Simulation summary

crystal & space group & system & functional & largest atomic spin magnetic moment [Bohr magnetons] \\
\hline
gold cobalt oxide AuCoO$_{2}$ & #166 & (11-20)-oriented surface, film thickness 12.9 Å & PBEsol & 1.564 \\